Calculated properties

With HSE06@PBE, we obtain for a sheet of BiSbTe3 (biaxially strained in plane by +0.8%) a calculated lowest direct band-gap energy E_dir of 1.361 eV.

Calculations on Ga3PAs2 (space group P3m1) (+1.12% shear strain between [1-100] and [0001]) with GLLB-SC yield a calculated lowest direct band-gap energy E_dir of 1.486 eV.

Calculations on PbHgSe2 (space group R3m) (on the lattice of PbHgTe2) with GW (G0W0 from PBE) (remark: doubtful: the gap is so narrow that the bands may be crossed or inverted) yield a calculated lowest direct band-gap energy E_dir of 0.510 eV.

Calculations on rock-salt SSr (space group Fm-3m, #225) with r2SCAN meta-GGA yield a calculated lowest direct band-gap energy E_dir of 3.396 eV. Experiment gives it a smallest direct gap of 4.83 eV (NaCl type, single crystal, 2 K, direct gap at X point).